Formula  System  Method  Remark  Result
substitutional Sn on the Ti site in amorphous Ti₄₂Si₈N₅₀  mean over sites  RPBE on r2SCAN geometries  not checked against measurements; a learned potential made the glass; some hops differ from the host atom's; sites were chosen for an easy hop of the host's atom  Eb(solute–V_Ti), neighbouring pair, positive for attraction 0.59 eV
substitutional Al on the Ti site in amorphous TiSi  mean over sites  RPBE on r2SCAN geometries  not checked against measurements; a learned potential made the glass; some hops differ from the host atom's; sites were chosen for an easy hop of the host's atom  Eb(solute–V_Ti), neighbouring pair, positive for attraction -0.08 eV
substitutional Mo on the Ti site in amorphous Ti₄₂C₁₇N₄₁  mean over sites  RPBE on r2SCAN geometries  not checked against measurements; a learned potential made the glass; sites were chosen for an easy hop of the host's atom  Eb(solute–V_Ti), neighbouring pair, positive for attraction 0.03 eV; activation barrier for a jump into an adjacent vacant Ti site 1.81 eV; difference in vacancy-mediated diffusion activation energy from Ti self-diffusion, taken as barrier difference less vacancy binding energy 0.46 eV
La on Ti's site in amorphous TiN  mean over sites  RPBE on r2SCAN geometries  not checked against measurements; a learned potential made the glass; some hops differ from the host atom's; sites were chosen for an easy hop of the host's atom  Eb(solute–V_Ti), neighbouring pair, positive for attraction 0.62 eV; difference in vacancy-mediated diffusion activation energy from Ti self-diffusion, taken as barrier difference less vacancy binding energy -1.03 eV
substitutional Li on the Ti site in amorphous Ti₄₂C₁₇N₄₁  mean over sites  RPBE on r2SCAN geometries  not checked against measurements; a learned potential made the glass; only 2 sites gave a value; sites were chosen for an easy hop of the host's atom  Eb(solute–V_Ti), neighbouring pair, positive for attraction -0.05 eV; activation barrier for a jump into an adjacent vacant Ti site 0.37 eV; difference in vacancy-mediated diffusion activation energy from Ti self-diffusion, taken as barrier difference less vacancy binding energy -0.98 eV
W on Ti's site in amorphous Ti47N33O20  mean over sites  RPBE on r2SCAN geometries  not checked against measurements; a learned potential made the glass; sites were chosen for an easy hop of the host's atom  Eb(solute–V_Ti), neighbouring pair, positive for attraction 0.06 eV
substitutional P on the Ti site in amorphous Ti₄₂C₁₇N₄₁  mean over sites  RPBE on r2SCAN geometries  not checked against measurements; a learned potential made the glass; some hops differ from the host atom's; sites were chosen for an easy hop of the host's atom  Eb(solute–V_Ti), neighbouring pair, positive for attraction 0.56 eV; difference in vacancy-mediated diffusion activation energy from Ti self-diffusion, taken as barrier difference less vacancy binding energy -0.07 eV
substitutional Ir on the Ti site in amorphous Ti₃₈B₂₅N₃₇  mean over sites  r2SCAN meta-GGA  not checked against measurements; a learned potential made the glass; some hops differ from the host atom's; sites were chosen for an easy hop of the host's atom  Eb(solute–V_Ti), neighbouring pair, positive for attraction -0.13 eV; difference in vacancy-mediated diffusion activation energy from Ti self-diffusion, taken as barrier difference less vacancy binding energy 0.86 eV
substitutional P on the Ti site in amorphous TiN  mean over sites  RPBE on r2SCAN geometries  not checked against measurements; a learned potential made the glass; some hops differ from the host atom's; only 2 sites gave a value; sites were chosen for an easy hop of the host's atom  Eb(solute–V_Ti), neighbouring pair, positive for attraction 0.51 eV; difference in vacancy-mediated diffusion activation energy from Ti self-diffusion, taken as barrier difference less vacancy binding energy -0.22 eV
Ag on Ti's site in amorphous Ti38B25N37  mean over sites  RPBE on r2SCAN geometries  not checked against measurements; a learned potential made the glass; only 2 sites gave a value; sites were chosen for an easy hop of the host's atom  Eb(solute–V_Ti), neighbouring pair, positive for attraction 0.38 eV
substitutional Ag on the Ti site in amorphous TiN  mean over sites  r2SCAN meta-GGA  not checked against measurements; a learned potential made the glass; some hops differ from the host atom's; sites were chosen for an easy hop of the host's atom  Eb(solute–V_Ti), neighbouring pair, positive for attraction -0.15 eV